Calculated properties

compound, space group, case, method, hole mass (harmonic mean over directions) [m_e], energy relative to the unstrained cell [meV/atom], "mean in-plane stress, positive in tension [GPa]"
MgCdHgSe₃, #156, (112̄0)-plane biaxial strain: +0.8%, r2SCAN, 0.201, 0.802, 0.615